First-principles data

* rhombohedral Pt9Ag17As (space group R3m, No. 160): r2SCAN density 13.65 g/cm³, energy above competing phases 41 meV/atom, cohesive energy 3.85 eV/atom, states at Fermi level 0.43 per eV per atom
* cubic Sr16Ge15SiO48 (space group Fm-3m, No. 225): r²SCANh density 6.31 g/cm³, energy above competing phases 94 meV/atom
* monoclinic AuV2Se4 (space group Cm, No. 8): r²SCAN+rVV10 density 7.34 g/cm³, energy above competing phases 126 meV/atom, cohesive energy 4.13 eV/atom, states at Fermi level 0.27 per eV per atom
* hexagonal Y3Ni7B2 (space group P6_3/mmc, No. 194): r2SCAN density 7.38 g/cm³, energy above competing phases -13 meV/atom, cohesive energy 5.25 eV/atom, states at Fermi level 0.49 per eV per atom
* tetragonal CeCu2Sn2 (space group P4/nmm, No. 129): r2SCAN density 7.93 g/cm³, energy above competing phases -28 meV/atom, cohesive energy 4.10 eV/atom, states at Fermi level 0.46 per eV per atom
* cubic Rh3Ir (space group Pm-3m, No. 221): r2SCAN density 15.04 g/cm³, energy above competing phases 11 meV/atom, cohesive energy 5.85 eV/atom, states at Fermi level 1.15 per eV per atom
* hexagonal ScHI2 (space group P6_3/mmc, No. 194): rev-vdW-DF2 density 5.29 g/cm³, energy above competing phases 10 meV/atom
* rhombohedral Ba2Ag2Te3 (space group R-3m, No. 166): r2SCAN density 5.93 g/cm³, energy above competing phases 23 meV/atom, cohesive energy 3.62 eV/atom